Ca1 Hf1 N2 (space group P4/nmm, #129)
functional: MS2
hole mass (harmonic mean over directions): 0.613 m_e

S2 Se2 Sn1 Zn3 (space group Cmm2, #35)
functional: r2SCAN meta-GGA
hole mass (harmonic mean over directions): 0.661 m_e

Al1 As1 In1 Sb1 (space group P3m1, #156)
functional: SCAN
remark: doubtful: the gap is so narrow that the bands may be inverted
hole mass (harmonic mean over directions): 0.088 m_e

Al1 Hf1 O6 Ta1 (space group P4₂nm, #102)
functional: TM
hole mass (harmonic mean over directions): 1.900 m_e

Al1 Na1 O4 Si1 (space group I4̄, #82)
functional: DFT (PBEsol)
remark: doubtful
hole mass (harmonic mean over directions): 5.555 m_e

C₁₄H₁₄N₄O₄ (space group P1̄, #2), pressure: 4 GPa
functional: HSE06+D3(BJ)
remark: doubtful
hole mass (harmonic mean over directions): 6.575 m_e

Ba2 Br1 In1 O3 (space group P4/nmm, #129)
functional: r2SCAN meta-GGA
hole mass (harmonic mean over directions): 0.891 m_e
shear modulus (Hill average): 32.85 GPa
Young's modulus (Hill average): 82.67 GPa
elastic constant C11: 119.5 GPa
elastic constant C12: 66.55 GPa

BiCl5 (space group P63/mmc)
functional: MS0
remark: doubtful
hole mass (harmonic mean over directions): 4.721 m_e

krypton (Kr) (space group Fm3̄m, #225), (111) in-plane biaxial strain of +1%
functional: r²SCAN+D3(BJ)
remark: doubtful
hole mass (harmonic mean over directions): 2.194 m_e

Mg1 O16 P4 Pb2 Zn1 (space group C2/m, #12), in the MgZnSn₂P₄O₁₆ lattice
functional: DFT (PBEsol)
hole mass (harmonic mean over directions): 1.869 m_e

Mg2CdZnS4 (space group P3m1)
functional: r2SCAN meta-GGA
hole mass (harmonic mean over directions): 0.611 m_e

Br2 Ca3 Cl1 P1 (space group P4/mmm, #123)
functional: r2SCAN meta-GGA
hole mass (harmonic mean over directions): 0.462 m_e

rosiaite-type lead metaantimonate
functional: rMS-RPBEl
hole mass (harmonic mean over directions): 0.658 m_e

As1 Ba1 Rb1 (space group P6̄2m, #189)
functional: MS-B86bl
hole mass (harmonic mean over directions): 0.393 m_e

Al3 In1 P1 Sb3 (space group R3m, #160)
functional: DFT-LDA
hole mass (harmonic mean over directions): 0.163 m_e

Ga3 S1 Se2 (space group P3m1, #156), (0001) in-plane biaxial strain of -0.75%
functional: MS2
hole mass (harmonic mean over directions): 0.459 m_e